Calculated properties

Pd4Ca (I4/m) | DFT (r2SCAN) | Drude plasma energy ħΩ_p 2.96 eV | Fermi-surface rms average of v_F 3.96 ×10⁵ m/s | resistivity–mean free path product (ρλ) 23.8 ×10⁻¹⁶ Ω m² | minimum unscreened plasma frequency 2.92 eV | largest principal value of ω_p 2.98 eV | ρλ product along the best axis 22.9 ×10⁻¹⁶ Ω m²